First-principles data

an N dangling bond (backed by three Ga) with added H near the interface of SiO2 on the polar faces of GaN, 1.1 Å into the GaN from interface 2, the N face, (000-1), of GaN against SiO2 by r2SCAN meta-GGA (remark: one site in one model; a lower structure may be missing; not checked against measurements) -> binding energy (positive if bound) relative to interstitial H 4.8 Å into the GaN (Fermi level at the VBM of GaN) 2.17 eV, binding energy (positive if bound) relative to interstitial H 4.8 Å into the GaN (Fermi level at mid-gap of GaN) 3.35 eV, binding energy (positive if bound) relative to interstitial H 4.8 Å into the GaN (Fermi level at the CBM of GaN) 3.21 eV